Computed values

Compound, Symmetry, System, Theory, Defect formation energy [eV]
Ta3W3Mo2 intermetallic, P-1, "neutral Mo_Ta (next to 2 Mo and 6 W), 32-atom cell, from the pure elements", PBEsol, 0.2